At the r2SCAN level, tetragonal SrCu8Zn4 in I4/mmm shows a bulk elastic modulus of 93 GPa.